DFT results

GGA-PBEsol run on O diffusion along the Σ13 (510)[001] symmetric tilt grain boundary in fcc Cu (remark: the same calculation in r2SCAN missed its lab check) finished: interstitial O migration energy along [001] = 0.33 eV, interstitial O migration energy along [1-50] = 1.44 eV
GGA-PBEsol run on O diffusion along the coincidence interface of Ru(0001) with Ti-terminated TiN(111), matched at 16:13 surface cells, rotated by 13.9°, TiN strained by 0.3% and 0.3% (remark: the same calculation in r2SCAN missed its lab check; an idealized interface) finished: interstitial O migration energy along [2-1-10] = 1.78 eV, interstitial O migration energy along [01-10] = 1.78 eV
r²SCAN run on lateral O diffusion within the coincidence-lattice interface of Al(111) on Ti-terminated TiN(111), 13:12 surface unit cells, twist angle 16.1°, in-plane strain in TiN of -1.7% and -1.7% (remark: this method missed its lab check; an idealized interface) finished: interstitial O migration energy along [-101] = 1.08 eV, interstitial O migration energy along [1-21] = 1.08 eV
RPBE run on O diffusion along the (21-31) twin boundary in hcp Ru (remark: the same calculation in r2SCAN missed its lab check) finished: interstitial O migration energy along [-12-1-3] = 0.56 eV, migration barrier of the interstitial O (in the plane, perpendicular to [-12-1-3]) = 1.59 eV
RPBE+D4 run on O diffusion in Ir (bulk) (remark: the same calculation in r2SCAN missed its lab check) finished: migration energy of the O interstitial = 2.35 eV
r²SCAN run on diffusion of oxygen along the Σ3 (112)[1-10] symmetrical tilt grain boundary in body-centered cubic niobium (remark: this method missed its lab check) finished: interstitial O migration energy along [1-10] = 1.54 eV, interstitial O migration energy along [11-1] = 1.49 eV